RbScSe2 in R-3m, rhombohedral was studied in HSEsol, where its calculated band gap equals 2.2 eV. Eu2Rh3Au in R-3m was studied in DFT (r2SCAN), where its calculated band gap equals 0.0 eV.